We ran r2SCAN meta-GGA on ordered Ni5Sn0.5Si0.5 (C2/m, No. 12) and found that its mean distance from Sn to its 12 nearest neighbours is 2.554 Å and its mean distance from Si to its 12 nearest neighbours is 2.492 Å.
When In4Sn3GeBi4 (Cm) is calculated with GGA-PBEsol, the mean distance from Sn to its 12 nearest neighbours is 3.387 Å and the mean distance from Ge to its 12 nearest neighbours is 3.339 Å.
We ran GGA-PBEsol on Pd3Au3Cu3In2Sn (P-1) and found that its mean distance from Sn to its 12 nearest neighbours is 2.814 Å.
We ran r2SCAN meta-GGA on Ag8In3Sn (Imm2, No. 44) and found that its mean distance from Sn to its 12 nearest neighbours is 3.033 Å.
When Mn6GaSn2Si3 (Cmmm, No. 65) is calculated with GGA-PBEsol, the mean distance from Sn to its 12 nearest neighbours is 2.780 Å.
When Pt10SnGe (P-1) is calculated with r2SCAN meta-GGA, the mean distance from Sn to its 12 nearest neighbours is 2.822 Å.